Relaxed structures from a DFT study of these cases:
- methoxo(methyl)bis(methylcyclopentadienyl)hafnium adsorbed on 4H-SiC(0001), with one H on each top Si atom
- the reaction Si-H* + Hf(MeCp)2Me(OMe) → Si-Hf(MeCp)2(OMe)* + CH4 (Hf(MeCp)2Me(OMe) = methoxo(methyl)bis(methylcyclopentadienyl)hafnium) on 4H-SiC(0001), with one H on each top Si atom
- the reaction Si-H* + Hf(MeCp)2Me(OMe) → Si-Me* + HfH(MeCp)2(OMe) (Hf(MeCp)2Me(OMe) = methoxo(methyl)bis(methylcyclopentadienyl)hafnium) on 4H-SiC(0001), with one H on each top Si atom
- the reaction Si-H* + Hf(MeCp)2Me(OMe) → Si-OMe* + HfH(MeCp)2Me (Hf(MeCp)2Me(OMe) = methoxo(methyl)bis(methylcyclopentadienyl)hafnium) on 4H-SiC(0001), with one H on each top Si atom

They can include metastable forms and reference structures, such as a clean host or a free molecule. Learned potentials proposed many of the starting structures, and made any amorphous part.

A slab (C61H40HfOSi48), relaxed in r2SCAN+rVV10 with the first 36 atoms held:
151
Lattice="10.6518 0 0 -5.3259 9.2248 0 0 0 32.5" pbc="T T F"
H 0 0 6
H 5.326 0 6
H 2.663 1.537 6
H 7.989 1.537 6
H 0 3.075 6
H 5.326 3.075 6
H -2.663 4.612 6
H 2.663 4.612 6
H 0 6.15 6
H 5.326 6.15 6
H -2.663 7.687 6
H 2.663 7.687 6
C 0 0 7.098
C 5.326 0 7.098
C 2.663 1.537 7.098
C 7.989 1.537 7.098
C 0 3.075 7.098
C 5.326 3.075 7.098
C -2.663 4.612 7.098
C 2.663 4.612 7.098
C 0 6.15 7.098
C 5.326 6.15 7.098
C -2.663 7.687 7.098
C 2.663 7.687 7.098
Si 3.551 0 7.729
Si 8.876 0 7.729
Si 0.888 1.537 7.729
Si 6.214 1.537 7.729
Si -1.775 3.075 7.729
Si 3.551 3.075 7.729
Si 0.888 4.612 7.729
Si 6.214 4.612 7.729
Si -1.775 6.15 7.729
Si 3.551 6.15 7.729
Si -4.438 7.687 7.729
Si 0.888 7.687 7.729
C 8.877 -0.001 9.617
C 0.887 1.534 9.615
C 6.211 1.539 9.616
C -1.776 3.078 9.615
C 3.55 3.075 9.617
C 0.891 4.613 9.616
C 6.213 4.613 9.618
C 3.554 6.149 9.619
C -1.774 6.15 9.618
C 0.891 7.688 9.616
C 6.213 7.685 9.619
C -1.777 9.221 9.616
Si 5.325 0 10.24
Si 2.663 1.535 10.242
Si 7.989 1.539 10.238
Si 0.001 3.074 10.237
Si 5.323 3.078 10.248
Si -2.666 4.616 10.249
Si 0.003 6.151 10.242
Si 2.667 7.685 10.25
Si 5.325 9.221 10.248
Si 2.667 4.614 10.25
Si 5.327 6.149 10.255
Si -2.666 7.684 10.251
C 5.323 -0.001 12.12
C 2.663 1.535 12.122
C 7.988 1.539 12.116
C 0.001 3.073 12.114
C 5.321 3.08 12.132
C 2.669 4.614 12.138
C 7.985 4.617 12.136
C 5.328 6.148 12.141
C 0.004 6.153 12.124
C -2.668 7.682 12.139
C 2.67 7.685 12.137
C 5.325 9.219 12.133
Si 7.1 0.003 12.745
Si 9.763 1.537 12.749
Si 1.775 3.072 12.75
Si -0.883 4.612 12.743
Si 4.437 1.538 12.755
Si 7.097 3.073 12.751
Si 4.446 4.623 12.796
Si 1.778 6.149 12.766
Si 7.088 6.151 12.802
Si -0.889 7.687 12.757
Si 4.449 7.674 12.793
Si -3.552 9.224 12.761
C 7.095 0.011 14.627
C 4.433 1.532 14.648
C 9.758 1.543 14.637
C 1.771 3.064 14.634
C 7.093 3.072 14.638
C -0.872 4.612 14.622
C 1.772 -0.001 14.653
C 4.445 4.62 14.697
C 1.781 6.15 14.671
C 7.09 6.148 14.714
C -0.885 7.687 14.65
C 4.449 7.675 14.689
Si 7.985 1.542 15.242
Si 0 3.074 15.245
Si -2.646 4.601 15.228
Si 2.669 7.711 15.241
Si 5.329 0 15.252
Si 10.642 0.004 15.258
Si 2.658 1.535 15.257
Si 5.319 3.071 15.261
Si 2.665 4.591 15.257
Si -0.002 6.147 15.253
Si -2.661 7.691 15.274
Si 5.317 6.146 15.542
H -0.023 0.053 16.739
H 7.981 1.547 16.737
H -0.002 3.084 16.741
H -2.526 4.484 16.686
H 2.621 4.495 16.738
H 2.633 7.818 16.712
H 0.015 9.223 16.749
H 2.658 1.548 16.753
H 5.314 3.019 16.755
H -0.026 6.136 16.751
H -2.625 7.764 16.764
H 2.269 6.225 17.76
H 6.917 3.682 18.05
H -2.266 5.96 17.978
H 3.32 9.22 18.383
H 0.108 0.959 18.6
C 2.787 6.241 18.699
C 6.991 4.424 18.826
C -2.889 5.621 18.787
H 1.658 8.879 18.817
Hf 5.328 6.333 18.863
O 5.803 8.183 18.862
H 3.13 4.067 19.068
C 2.689 8.803 19.169
C 0.586 0.275 19.308
H 1.636 0.568 19.399
C 3.216 5.088 19.412
C 3.037 7.387 19.486
H -2.063 8.131 19.549
C -3.028 6.285 20.018
H 8.122 0.208 20.054
C 6.356 4.364 20.071
H 0.1 0.396 20.284
H 5.696 3.577 20.401
C -2.309 7.525 20.421
C 3.733 5.523 20.643
C 3.673 6.938 20.669
C 6.705 5.54 20.796
H -1.37 7.266 20.92
H -2.897 8.13 21.112
H 4.123 4.898 21.429
H 4.008 7.573 21.478
H 6.387 5.793 21.797

A slab (C61H40HfOSi48), relaxed in r2SCAN+rVV10 with the first 36 atoms held:
151
Lattice="10.6518 0 0 -5.3259 9.2248 0 0 0 32.5" pbc="T T F"
H 0 0 6
H 5.326 0 6
H 2.663 1.537 6
H 7.989 1.537 6
H 0 3.075 6
H 5.326 3.075 6
H -2.663 4.612 6
H 2.663 4.612 6
H 0 6.15 6
H 5.326 6.15 6
H -2.663 7.687 6
H 2.663 7.687 6
C 0 0 7.098
C 5.326 0 7.098
C 2.663 1.537 7.098
C 7.989 1.537 7.098
C 0 3.075 7.098
C 5.326 3.075 7.098
C -2.663 4.612 7.098
C 2.663 4.612 7.098
C 0 6.15 7.098
C 5.326 6.15 7.098
C -2.663 7.687 7.098
C 2.663 7.687 7.098
Si 3.551 0 7.729
Si 8.876 0 7.729
Si 0.888 1.537 7.729
Si 6.214 1.537 7.729
Si -1.775 3.075 7.729
Si 3.551 3.075 7.729
Si 0.888 4.612 7.729
Si 6.214 4.612 7.729
Si -1.775 6.15 7.729
Si 3.551 6.15 7.729
Si -4.438 7.687 7.729
Si 0.888 7.687 7.729
C 8.877 -0.001 9.617
C 0.887 1.534 9.615
C 6.211 1.539 9.616
C -1.777 3.078 9.615
C 3.55 3.075 9.617
C 0.891 4.613 9.616
C 6.213 4.613 9.618
C 3.553 6.15 9.619
C -1.774 6.15 9.618
C 0.891 7.688 9.616
C 6.213 7.685 9.619
C -1.777 9.221 9.616
Si 5.324 0 10.24
Si 2.663 1.535 10.241
Si 7.988 1.539 10.238
Si 0 3.074 10.237
Si 5.323 3.078 10.247
Si -2.666 4.616 10.249
Si 2.667 4.614 10.25
Si 0.003 6.152 10.242
Si 2.667 7.686 10.25
Si 5.325 9.221 10.248
Si 5.327 6.149 10.255
Si -2.666 7.684 10.251
C 5.323 -0.001 12.12
C 2.663 1.535 12.122
C 7.988 1.539 12.117
C 0.001 3.073 12.114
C 5.322 3.08 12.132
C 2.668 4.614 12.137
C 7.985 4.617 12.136
C 5.328 6.148 12.141
C 0.004 6.153 12.124
C -2.668 7.682 12.139
C 2.669 7.685 12.137
C 5.325 9.219 12.133
Si 7.1 0.003 12.745
Si 9.763 1.537 12.748
Si 1.775 3.072 12.749
Si -0.883 4.613 12.743
Si 1.774 -0.001 12.761
Si 4.437 1.538 12.755
Si 7.097 3.074 12.752
Si 4.446 4.623 12.795
Si 1.778 6.15 12.766
Si 7.088 6.151 12.802
Si -0.889 7.687 12.758
Si 4.449 7.674 12.793
C 7.095 0.012 14.627
C 4.434 1.532 14.647
C 9.758 1.544 14.636
C 1.77 3.064 14.633
C 7.094 3.073 14.64
C -0.872 4.612 14.622
C 1.772 0 14.653
C 4.444 4.619 14.696
C 7.09 6.149 14.715
C 1.781 6.151 14.671
C -0.885 7.687 14.651
C 4.449 7.675 14.69
Si 7.985 1.542 15.242
Si 0 3.075 15.245
Si -2.645 4.602 15.229
Si 2.669 7.712 15.241
Si 5.329 0.001 15.252
Si 10.642 0.005 15.257
Si 2.658 1.535 15.255
Si 5.318 3.071 15.261
Si 2.664 4.59 15.256
Si -0.002 6.147 15.254
Si -2.662 7.692 15.273
Si 5.316 6.144 15.541
H 5.342 0 16.749
H -0.022 0.059 16.737
H 7.982 1.545 16.738
H -0.001 3.083 16.741
H -2.523 4.49 16.687
H 2.621 4.494 16.737
H 2.633 7.822 16.712
H 2.659 1.55 16.751
H 5.312 3.019 16.755
H -0.027 6.136 16.751
H -2.627 7.767 16.764
H 2.254 6.235 17.754
H 6.924 3.684 18.04
H -2.276 5.973 17.987
H 3.268 9.18 18.365
H -0.02 0.938 18.676
C 2.77 6.233 18.694
C 6.988 4.424 18.82
C -2.9 5.626 18.792
Hf 5.309 6.32 18.861
O 5.774 8.169 18.858
H 1.639 8.891 18.937
H 3.102 4.051 19.029
H 1.661 0.584 19.096
C 2.693 8.788 19.204
C 0.625 0.27 19.255
C 3.191 5.065 19.39
C 3.025 7.363 19.5
H -2.053 8.115 19.568
C -3.052 6.283 20.024
H 8.217 0.193 20.073
C 6.345 4.353 20.061
H 0.379 0.39 20.316
H 5.691 3.559 20.382
C -2.347 7.528 20.438
C 3.708 5.477 20.628
C 3.656 6.892 20.677
C 6.681 5.528 20.793
H -1.437 7.275 20.991
H -2.965 8.152 21.085
H 4.097 4.838 21.402
H 3.996 7.514 21.495
H 6.353 5.774 21.793

A slab (C49H26Si48), relaxed in r2SCAN+rVV10 with the first 36 atoms held:
123
Lattice="10.6518 0 0 -5.3259 9.2248 0 0 0 32.5" pbc="T T F"
H 0 0 6
H 5.326 0 6
H 2.663 1.537 6
H 7.989 1.537 6
H 0 3.075 6
H 5.326 3.075 6
H -2.663 4.612 6
H 2.663 4.612 6
H 0 6.15 6
H 5.326 6.15 6
H -2.663 7.687 6
H 2.663 7.687 6
C 0 0 7.098
C 5.326 0 7.098
C 2.663 1.537 7.098
C 7.989 1.537 7.098
C 0 3.075 7.098
C 5.326 3.075 7.098
C -2.663 4.612 7.098
C 2.663 4.612 7.098
C 0 6.15 7.098
C 5.326 6.15 7.098
C -2.663 7.687 7.098
C 2.663 7.687 7.098
Si 3.551 0 7.729
Si 8.877 0 7.729
Si 0.888 1.537 7.729
Si 6.214 1.537 7.729
Si -1.775 3.075 7.729
Si 3.551 3.075 7.729
Si 0.888 4.612 7.729
Si 6.213 4.612 7.729
Si -1.775 6.15 7.729
Si 3.551 6.15 7.729
Si -4.438 7.687 7.729
Si 0.888 7.687 7.729
C 8.877 0 9.617
C 0.887 1.537 9.616
C 6.213 1.538 9.616
C -1.776 3.076 9.616
C 3.551 3.075 9.617
C 0.888 4.612 9.616
C 6.213 4.613 9.617
C -1.775 6.15 9.617
C 3.551 6.15 9.617
C -4.439 7.687 9.617
C 0.889 7.687 9.616
C -1.776 9.224 9.616
Si 5.326 0 10.243
Si 2.663 1.537 10.244
Si 7.988 1.538 10.244
Si 0 3.075 10.243
Si 5.325 3.076 10.246
Si -2.664 4.613 10.246
Si 2.664 4.612 10.246
Si 0.001 6.15 10.244
Si 5.326 6.15 10.249
Si -2.664 7.686 10.246
Si 2.664 7.687 10.247
Si -5.326 9.224 10.246
C 5.326 0 12.125
C 2.662 1.536 12.126
C 7.988 1.539 12.126
C 0 3.075 12.125
C 5.325 3.076 12.131
C -2.663 4.614 12.13
C 2.664 4.612 12.13
C 0.001 6.15 12.126
C 5.326 6.15 12.135
C -2.664 7.686 12.13
C 2.665 7.687 12.131
C 5.325 9.223 12.131
Si 1.775 -0.001 12.763
Si 7.101 0.001 12.76
Si -0.888 1.538 12.759
Si 4.438 1.537 12.759
Si 1.775 3.074 12.759
Si 7.101 3.075 12.763
Si -0.886 4.613 12.759
Si 4.439 4.614 12.773
Si 1.776 6.15 12.763
Si 7.099 6.15 12.773
Si -0.887 7.687 12.759
Si 4.439 7.686 12.773
C 7.1 0.003 14.65
C -0.89 1.54 14.649
C 4.437 1.535 14.65
C 1.774 3.072 14.649
C -0.884 4.612 14.649
C -0.885 7.687 14.65
C 7.101 3.076 14.655
C 4.439 4.614 14.669
C 1.776 6.15 14.655
C 7.1 6.149 14.668
C 4.44 7.686 14.669
C -3.551 9.224 14.655
Si -0.002 0.007 15.268
Si 5.326 0 15.266
Si 2.663 1.537 15.268
Si 7.989 1.538 15.268
Si 0 3.075 15.266
Si 5.324 3.069 15.269
Si -2.656 4.61 15.268
Si 2.658 4.607 15.268
Si 0 6.15 15.268
Si 5.326 6.15 15.322
Si -2.657 7.688 15.269
Si 2.659 7.692 15.269
H -0.001 0.044 16.758
H 5.326 0 16.757
H 2.665 1.542 16.759
H 7.991 1.534 16.759
H 5.325 3.035 16.759
H 0 3.075 16.757
H -2.623 4.591 16.758
H 2.625 4.589 16.758
H -0.004 6.149 16.759
H -2.629 7.706 16.759
H 2.629 7.707 16.759
C 5.328 6.148 17.191
H 5.88 5.294 17.585
H 4.313 6.097 17.589
H 5.793 7.052 17.587

A molecule (C13H18HfO), relaxed in r2SCAN+rVV10:
33
C13H18HfO
H 1.346 -0.644 -1.764
Hf 0.493 -0.17 -0.222
C 0.644 2.034 0.918
C 0.864 2.316 -0.455
C -0.026 3.115 -1.347
C 2.081 1.696 -0.817
C 2.63 1.068 0.332
C 1.746 1.285 1.405
H -0.209 2.362 1.496
H 0.075 2.801 -2.386
H 0.222 4.178 -1.291
H -1.072 2.996 -1.063
H 2.522 1.705 -1.801
H 3.549 0.503 0.365
H 1.872 0.929 2.416
C 0.299 -1.56 1.813
C -0.812 -1.945 1.019
C -2.25 -1.751 1.371
C -0.301 -2.562 -0.142
C 1.115 -2.597 -0.055
C 1.486 -1.989 1.159
H 0.24 -1.078 2.778
H -2.889 -1.843 0.495
H -2.43 -0.772 1.819
H -2.569 -2.505 2.095
H -0.892 -2.924 -0.971
H 1.784 -3.009 -0.793
H 2.494 -1.848 1.52
C -2.44 0.03 -1.595
O -1.199 0.29 -1.028
H -3.247 0.376 -0.938
H -2.587 -1.042 -1.782
H -2.536 0.554 -2.552

A slab (C49H26Si48), relaxed in r2SCAN+rVV10 with the first 36 atoms held:
123
Lattice="10.6518 0 0 -5.3259 9.2248 0 0 0 32.5" pbc="T T F"
H 0 0 6
H 5.326 0 6
H 2.663 1.537 6
H 7.989 1.537 6
H 0 3.075 6
H 5.326 3.075 6
H -2.663 4.612 6
H 2.663 4.612 6
H 0 6.15 6
H 5.326 6.15 6
H -2.663 7.687 6
H 2.663 7.687 6
C 0 0 7.098
C 5.326 0 7.098
C 2.663 1.537 7.098
C 7.989 1.537 7.098
C 0 3.075 7.098
C 5.326 3.075 7.098
C -2.663 4.612 7.098
C 2.663 4.612 7.098
C 0 6.15 7.098
C 5.326 6.15 7.098
C -2.663 7.687 7.098
C 2.663 7.687 7.098
Si 3.551 0 7.729
Si 8.876 0 7.729
Si 0.888 1.537 7.729
Si 6.214 1.537 7.729
Si -1.775 3.075 7.729
Si 3.551 3.075 7.729
Si 0.888 4.612 7.729
Si 6.214 4.612 7.729
Si -1.775 6.15 7.729
Si 3.551 6.15 7.729
Si -4.438 7.687 7.729
Si 0.888 7.687 7.729
C 8.876 0 9.617
C 0.887 1.537 9.616
C 6.213 1.538 9.616
C -1.776 3.076 9.616
C 3.551 3.075 9.617
C 0.889 4.612 9.616
C 6.213 4.613 9.618
C -1.775 6.15 9.617
C 3.551 6.15 9.618
C -4.438 7.687 9.618
C 0.889 7.687 9.616
C -1.775 9.224 9.616
Si 5.326 0 10.244
Si 2.663 1.536 10.244
Si 7.989 1.538 10.245
Si 0 3.075 10.244
Si 5.326 3.076 10.247
Si -2.663 4.613 10.247
Si 2.664 4.612 10.247
Si 0.001 6.15 10.244
Si 5.326 6.15 10.25
Si -2.663 7.686 10.247
Si 2.664 7.687 10.247
Si -5.326 9.224 10.247
C 5.326 0 12.125
C 2.662 1.536 12.127
C 7.988 1.538 12.127
C 0 3.075 12.126
C 5.325 3.076 12.131
C -2.663 4.614 12.131
C 2.665 4.612 12.131
C 0.002 6.149 12.127
C 5.326 6.15 12.135
C -2.663 7.686 12.131
C 2.665 7.687 12.131
C 5.325 9.223 12.131
Si 1.775 -0.001 12.763
Si 7.101 0.001 12.76
Si -0.888 1.538 12.76
Si 4.438 1.536 12.759
Si 1.775 3.074 12.759
Si 7.101 3.075 12.763
Si -0.886 4.612 12.76
Si 4.439 4.614 12.773
Si 1.776 6.15 12.763
Si 7.1 6.15 12.773
Si -0.886 7.687 12.76
Si 4.439 7.685 12.773
C 7.1 0.003 14.65
C -0.889 1.54 14.65
C 4.437 1.534 14.65
C 1.774 3.072 14.649
C -0.884 4.612 14.65
C -0.884 7.687 14.65
C 7.101 3.076 14.656
C 4.439 4.614 14.669
C 1.776 6.15 14.656
C 7.1 6.15 14.669
C 4.439 7.685 14.669
C -3.551 9.224 14.656
Si -0.002 0.006 15.269
Si 5.326 0 15.266
Si 2.663 1.537 15.268
Si 7.989 1.537 15.268
Si 0 3.075 15.266
Si 5.324 3.068 15.269
Si -2.656 4.611 15.269
Si 2.659 4.607 15.269
Si 0 6.15 15.268
Si 5.326 6.15 15.322
Si -2.656 7.689 15.269
Si 2.659 7.692 15.269
H -0.001 0.041 16.759
H 5.326 0 16.757
H 2.665 1.541 16.759
H 7.991 1.533 16.759
H 5.325 3.032 16.759
H 0 3.075 16.757
H -2.626 4.593 16.759
H 2.628 4.59 16.759
H -0.004 6.15 16.759
H -2.625 7.707 16.759
H 2.627 7.709 16.759
C 5.327 6.15 17.192
H 5.831 5.267 17.588
H 4.31 6.156 17.589
H 5.84 7.028 17.587

A slab (C49H26OSi48), relaxed in r2SCAN+rVV10 with the first 36 atoms held:
124
Lattice="10.6518 0 0 -5.3259 9.2248 0 0 0 32.5" pbc="T T F"
H 0 0 6
H 5.326 0 6
H 2.663 1.537 6
H 7.989 1.537 6
H 0 3.075 6
H 5.326 3.075 6
H -2.663 4.612 6
H 2.663 4.612 6
H 0 6.15 6
H 5.326 6.15 6
H -2.663 7.687 6
H 2.663 7.687 6
C 0 0 7.098
C 5.326 0 7.098
C 2.663 1.537 7.098
C 7.989 1.537 7.098
C 0 3.075 7.098
C 5.326 3.075 7.098
C -2.663 4.612 7.098
C 2.663 4.612 7.098
C 0 6.15 7.098
C 5.326 6.15 7.098
C -2.663 7.687 7.098
C 2.663 7.687 7.098
Si 3.551 0 7.729
Si 8.877 0 7.729
Si 0.888 1.537 7.729
Si 6.214 1.537 7.729
Si -1.775 3.075 7.729
Si 3.551 3.075 7.729
Si 0.888 4.612 7.729
Si 6.213 4.612 7.729
Si -1.775 6.15 7.729
Si 3.551 6.15 7.729
Si -4.438 7.687 7.729
Si 0.888 7.687 7.729
C 3.55 -0.001 9.617
C 8.876 0 9.616
C 0.887 1.537 9.616
C 6.213 1.538 9.616
C -1.775 3.076 9.616
C 3.55 3.075 9.617
C 0.889 4.613 9.617
C 6.214 4.613 9.617
C -1.775 6.15 9.617
C 3.551 6.15 9.617
C -4.438 7.687 9.617
C 0.888 7.687 9.615
Si 0 0 10.245
Si 5.326 0 10.244
Si 2.662 1.537 10.245
Si 7.989 1.538 10.244
Si 0 3.075 10.244
Si 5.325 3.075 10.246
Si -2.663 4.613 10.246
Si 2.664 4.612 10.247
Si 0.001 6.15 10.245
Si 5.326 6.15 10.248
Si -2.664 7.686 10.247
Si 2.663 7.687 10.245
C 0 0 12.127
C 5.325 -0.001 12.126
C 2.662 1.536 12.128
C 7.989 1.538 12.125
C 0.001 3.075 12.127
C 5.325 3.076 12.13
C -2.663 4.613 12.131
C 2.665 4.612 12.132
C 0.002 6.15 12.128
C 5.326 6.15 12.132
C -2.664 7.685 12.133
C 2.662 7.687 12.127
Si 1.774 -0.001 12.765
Si 7.101 0 12.76
Si -0.888 1.538 12.761
Si 4.437 1.536 12.76
Si 1.776 3.075 12.763
Si 7.102 3.074 12.76
Si -0.886 4.612 12.76
Si 4.44 4.614 12.771
Si 7.099 6.149 12.771
Si 1.777 6.15 12.766
Si -0.887 7.687 12.763
Si 4.436 7.689 12.764
C 7.101 0.001 14.649
C 4.437 1.535 14.649
C -0.887 1.538 14.65
C 1.777 3.075 14.654
C 7.103 3.072 14.651
C -0.884 4.612 14.65
C 4.446 4.618 14.67
C 1.777 6.15 14.66
C 7.096 6.147 14.673
C -0.887 7.687 14.654
C 4.437 7.688 14.651
C -3.552 9.224 14.658
Si 5.327 0 15.267
Si 10.649 0 15.275
Si 2.663 1.537 15.27
Si 7.99 1.535 15.267
Si 0.002 3.074 15.267
Si 5.327 3.069 15.263
Si -2.657 4.605 15.265
Si 2.664 4.612 15.279
Si 0.001 6.149 15.271
Si 5.321 6.165 15.287
Si -2.661 7.689 15.274
Si 2.663 7.691 15.276
H -0.007 0.031 16.763
H 5.327 0.004 16.758
H 2.668 1.539 16.761
H 7.988 1.536 16.758
H 5.329 3.03 16.752
H -0.001 3.075 16.758
H -2.629 4.578 16.753
H 2.647 4.595 16.769
H -0.007 6.147 16.762
H -2.641 7.703 16.765
H 2.638 7.714 16.763
O 5.194 6.345 16.902
H 5.751 4.716 18.074
C 5.77 5.807 18.078
H 6.803 6.145 18.185
H 5.187 6.17 18.924

A molecule (C13H18Hf), relaxed in r2SCAN+rVV10:
32
C13H18Hf
H 0.296 -0.109 -1.786
Hf -0.617 -0.017 -0.194
C 0.179 -1.643 1.532
C 0.802 -2.035 0.327
C 2.267 -2.025 0.035
C -0.225 -2.463 -0.556
C -1.467 -2.338 0.105
C -1.222 -1.809 1.395
H 0.688 -1.258 2.404
H 2.458 -1.761 -1.006
H 2.703 -3.011 0.215
H 2.796 -1.314 0.67
H -0.071 -2.812 -1.565
H -2.435 -2.572 -0.308
H -1.967 -1.588 2.145
C 0.921 1.439 1.088
C 0.955 1.978 -0.219
C 2.154 2.079 -1.103
C -0.343 2.475 -0.495
C -1.16 2.275 0.639
C -0.386 1.619 1.621
H 1.758 0.984 1.597
H 1.866 2.11 -2.153
H 2.825 1.231 -0.965
H 2.716 2.989 -0.876
H -0.655 2.909 -1.434
H -2.204 2.532 0.721
H -0.718 1.326 2.606
C -2.699 0.19 -0.988
H -2.882 1.162 -1.455
H -2.848 -0.579 -1.756
H -3.488 0.037 -0.242

A slab (C49H26OSi48), relaxed in r2SCAN+rVV10 with the first 36 atoms held:
124
Lattice="10.6518 0 0 -5.3259 9.2248 0 0 0 32.5" pbc="T T F"
H 0 0 6
H 5.326 0 6
H 2.663 1.537 6
H 7.989 1.537 6
H 0 3.075 6
H 5.326 3.075 6
H -2.663 4.612 6
H 2.663 4.612 6
H 0 6.15 6
H 5.326 6.15 6
H -2.663 7.687 6
H 2.663 7.687 6
C 0 0 7.098
C 5.326 0 7.098
C 2.663 1.537 7.098
C 7.989 1.537 7.098
C 0 3.075 7.098
C 5.326 3.075 7.098
C -2.663 4.612 7.098
C 2.663 4.612 7.098
C 0 6.15 7.098
C 5.326 6.15 7.098
C -2.663 7.687 7.098
C 2.663 7.687 7.098
Si 3.551 0 7.729
Si 8.876 0 7.729
Si 0.888 1.537 7.729
Si 6.214 1.537 7.729
Si -1.775 3.075 7.729
Si 3.551 3.075 7.729
Si 0.888 4.612 7.729
Si 6.214 4.612 7.729
Si -1.775 6.15 7.729
Si 3.551 6.15 7.729
Si -4.438 7.687 7.729
Si 0.888 7.687 7.729
C 8.877 0 9.616
C 0.888 1.537 9.616
C 6.213 1.538 9.617
C -1.775 3.075 9.617
C 3.551 3.074 9.617
C 0.889 4.612 9.617
C 6.214 4.612 9.617
C -1.775 6.15 9.617
C 3.551 6.15 9.617
C -4.438 7.687 9.618
C 0.888 7.687 9.616
C -1.776 9.224 9.617
Si 0 0 10.245
Si 5.326 -0.001 10.245
Si 2.662 1.536 10.245
Si 7.989 1.537 10.244
Si 0.001 3.075 10.245
Si 5.326 3.075 10.247
Si -2.663 4.613 10.246
Si 2.664 4.612 10.248
Si 0.001 6.15 10.245
Si 5.326 6.149 10.248
Si -2.663 7.686 10.248
Si 2.663 7.687 10.245
C 0 0 12.127
C 2.662 1.536 12.129
C 7.989 1.537 12.126
C 0.001 3.075 12.127
C 5.325 3.075 12.131
C -2.663 4.613 12.131
C 2.665 4.612 12.133
C 5.326 6.15 12.133
C 0.002 6.15 12.128
C -2.664 7.685 12.133
C 2.663 7.687 12.128
C 0 9.224 12.127
Si 7.101 0 12.761
Si -0.887 1.538 12.76
Si 4.437 1.535 12.76
Si 1.776 3.074 12.763
Si 7.102 3.074 12.76
Si -0.886 4.612 12.76
Si 4.44 4.613 12.772
Si 7.099 6.149 12.771
Si 1.777 6.15 12.765
Si -0.888 7.686 12.763
Si 4.438 7.69 12.764
Si -3.551 9.223 12.766
C -0.887 1.538 14.65
C -0.884 4.612 14.65
C 7.1 0 14.65
C 4.437 1.534 14.65
C 1.776 3.074 14.655
C 7.104 3.072 14.651
C 4.444 4.615 14.673
C 7.093 6.147 14.671
C 1.777 6.15 14.658
C -0.888 7.685 14.655
C 4.438 7.689 14.651
C -3.551 9.223 14.66
Si 10.649 0.001 15.276
Si 2.663 1.536 15.271
Si 7.991 1.535 15.267
Si 0 3.073 15.267
Si 5.33 3.066 15.264
Si -2.658 4.608 15.263
Si 2.661 4.612 15.275
Si 0.001 6.149 15.27
Si 5.315 6.162 15.288
Si -2.663 7.686 15.28
Si 2.664 7.69 15.276
Si 0.001 9.223 15.268
H -0.011 0.034 16.763
H 5.327 0.002 16.758
H 2.67 1.542 16.762
H 7.99 1.537 16.758
H 5.34 3.027 16.753
H -0.003 3.075 16.758
H -2.625 4.585 16.752
H 2.64 4.6 16.765
H -0.004 6.146 16.761
H -2.64 7.693 16.769
H 2.64 7.71 16.763
O 5.218 6.363 16.902
H 6.389 5.119 18.09
C 5.41 5.599 18.078
H 4.635 4.835 18.169
H 5.338 6.281 18.926
